Simulation summary

r²SCAN predicts that cation-ordered rock salt lithium orthoniobate has a polycrystalline shear modulus in the Voigt-Reuss-Hill approximation of 64.73 GPa, a polycrystalline Young's modulus (Hill) of 161.0 GPa, an elastic modulus C11 of 156.9 GPa, an elastic modulus C12 of 78.41 GPa and an elastic modulus C44 of 90.54 GPa.
PBEsol predicts that KTlI₂ in R3̄m has a polycrystalline shear modulus in the Voigt-Reuss-Hill approximation of 6.37 GPa, a polycrystalline Young's modulus (Hill) of 16.71 GPa, an elastic modulus C11 of 23.10 GPa, an elastic modulus C12 of 8.21 GPa and an elastic modulus C13 of 12.97 GPa.
MACE-MPA-0 (machine-learned potential) predicts that Re₃Si in Fm3̄m has a polycrystalline shear modulus in the Voigt-Reuss-Hill approximation of 69.02 GPa, a polycrystalline Young's modulus (Hill) of 195.6 GPa, an elastic modulus C11 of 437.1 GPa, an elastic modulus C12 of 371.4 GPa, an elastic modulus C44 of 112.9 GPa and a Poisson's ratio from the Hill-averaged bulk and shear moduli of 0.417.
PET-OMAD-S (machine-learned potential) predicts that Y₃HfN₄ in Cmmm has a polycrystalline shear modulus in the Voigt-Reuss-Hill approximation of 142.4 GPa, a polycrystalline Young's modulus (Hill) of 348.6 GPa, a Poisson's ratio from the Hill-averaged bulk and shear moduli of 0.224, a longitudinal sound velocity v_l (polycrystalline) of 7.174 km/s, a speed of sound (shear waves, polycrystal) of 4.277 km/s and a Debye temperature from elastic constants of 593.9 K.
EAM (force field) gives AgZrPd₂ in P6₃/mmc a polycrystalline shear modulus in the Voigt-Reuss-Hill approximation of 16.36 GPa, a polycrystalline Young's modulus (Hill) of 47.14 GPa, an elastic modulus C11 of 156.2 GPa, an elastic modulus C12 of 146.0 GPa, an elastic modulus C13 of 95.46 GPa and an elastic modulus C33 of 217.6 GPa.
SevenNet-l3i5 (machine-learned potential) predicts that ReMoO₆ in P4/mmm has a polycrystalline shear modulus in the Voigt-Reuss-Hill approximation of 107.1 GPa, a polycrystalline Young's modulus (Hill) of 275.0 GPa, an elastic modulus C11 of 574.1 GPa, an elastic modulus C12 of 43.83 GPa, an elastic modulus C13 of 37.34 GPa and an elastic modulus C33 of 520.5 GPa.
PET-OMat-S (machine-learned potential) predicts that Ag₂BiAlSe₄ in C2/m has a polycrystalline shear modulus in the Voigt-Reuss-Hill approximation of 16.93 GPa, a polycrystalline Young's modulus (Hill) of 46.23 GPa, a Poisson's ratio from the Hill-averaged bulk and shear moduli of 0.365, a longitudinal sound velocity v_l (polycrystalline) of 3.374 km/s, a speed of sound (shear waves, polycrystal) of 1.555 km/s and a Debye temperature from elastic constants of 184.1 K.
PET-OMat-S (machine-learned potential) gives BaLaSn₂O₆ in P4/mmm a polycrystalline shear modulus in the Voigt-Reuss-Hill approximation of 65.48 GPa, a polycrystalline Young's modulus (Hill) of 168.2 GPa, an elastic modulus C11 of 239.6 GPa, an elastic modulus C12 of 76.26 GPa, an elastic modulus C13 of 76.90 GPa and an elastic modulus C33 of 231.8 GPa.
MEAM (force field) predicts that Mn₂Fe₃Co₃ in R3̄m has a polycrystalline shear modulus in the Voigt-Reuss-Hill approximation of 55.73 GPa, a polycrystalline Young's modulus (Hill) of 151.3 GPa, an elastic modulus C11 of 273.2 GPa, an elastic modulus C12 of 135.8 GPa, an elastic modulus C13 of 123.3 GPa and an elastic modulus C33 of 278.4 GPa.
PET-OMat-S (machine-learned potential) predicts that InAu₂Sb₃ in Imm2 has a polycrystalline shear modulus in the Voigt-Reuss-Hill approximation of 11.18 GPa, a polycrystalline Young's modulus (Hill) of 31.43 GPa, a Poisson's ratio from the Hill-averaged bulk and shear moduli of 0.405, a longitudinal sound velocity v_l (polycrystalline) of 2.898 km/s, a speed of sound (shear waves, polycrystal) of 1.156 km/s and a Debye temperature from elastic constants of 127.0 K.
PET-MAD-S 1.6 (machine-learned potential) gives Cu₃AsTe₄ in I4̄2m a polycrystalline shear modulus in the Voigt-Reuss-Hill approximation of 19.47 GPa, a polycrystalline Young's modulus (Hill) of 52.07 GPa, an elastic modulus C11 of 70.69 GPa, an elastic modulus C12 of 46.02 GPa, an elastic modulus C13 of 44.29 GPa and an elastic modulus C33 of 68.31 GPa.
PET-MAD-S 1.6 (machine-learned potential) gives CdHfRh₄Zn₂ in P4/mmm a polycrystalline shear modulus in the Voigt-Reuss-Hill approximation of 81.96 GPa, a polycrystalline Young's modulus (Hill) of 212.7 GPa, an elastic modulus C11 of 292.0 GPa, an elastic modulus C12 of 95.04 GPa, an elastic modulus C13 of 135.4 GPa and an elastic modulus C33 of 262.1 GPa.
MACE-MPA-0+D3(BJ) (machine-learned potential) predicts that Mg₄Nb₂S₉ in P6₃/m has a polycrystalline shear modulus in the Voigt-Reuss-Hill approximation of 25.74 GPa, a polycrystalline Young's modulus (Hill) of 68.93 GPa, an elastic modulus C11 of 127.8 GPa, an elastic modulus C12 of 70.14 GPa, an elastic modulus C13 of 41.88 GPa and an elastic modulus C33 of 95.66 GPa.
PET-OMat-S (machine-learned potential) gives FeRh₄Si₂ in R3̄m a polycrystalline shear modulus in the Voigt-Reuss-Hill approximation of 79.44 GPa, a polycrystalline Young's modulus (Hill) of 210.0 GPa, an elastic modulus C11 of 302.9 GPa, an elastic modulus C12 of 147.7 GPa, an elastic modulus C13 of 149.5 GPa and an elastic modulus C33 of 270.0 GPa.
PET-OMat-S (machine-learned potential) predicts that CrNbZn₄ in F4̄3m has a polycrystalline shear modulus in the Voigt-Reuss-Hill approximation of 71.55 GPa, a polycrystalline Young's modulus (Hill) of 173.6 GPa, an elastic modulus C11 of 200.6 GPa, an elastic modulus C12 of 50.86 GPa, an elastic modulus C44 of 69.41 GPa and a Poisson's ratio from the Hill-averaged bulk and shear moduli of 0.213.
PET-OMAD-S (machine-learned potential) predicts that In₅Al₃As₄Sb₄ in R3m has a polycrystalline shear modulus in the Voigt-Reuss-Hill approximation of 23.24 GPa, a polycrystalline Young's modulus (Hill) of 60.33 GPa, an elastic modulus C11 of 84.74 GPa, an elastic modulus C12 of 33.44 GPa, an elastic modulus C13 of 29.59 GPa and an elastic modulus C33 of 93.33 GPa.